Simulation summary

- bare W(110) versus amorphous Si3N4 with 4.3 NH2 and 4.3 NH per nm², initial uptake of Mo(CO)6 after the inhibitor benzenethiol (100 Pa; a full layer wherever it stays), precursor at 10 Pa: transition-state theory on optB88-vdW//r²SCAN+rVV10 (no better than guessing on published processes) (remark: r2SCAN+rVV10 missed its lab check on sticking probabilities; first steps on ideal surfaces, not a film's selectivity; one patch of a glass that a learned potential made; the slab has a lower form; this approach missed its lab check on selectivity; uptake on W(110) is rough) log10 of the uptake rate on W(110) over that on Si3N4 (150 °C) 6.9, log10 of the uptake rate on W(110) over that on Si3N4 (250 °C) 5.2, log10 of the uptake rate on W(110) over that on Si3N4 (350 °C) 18.0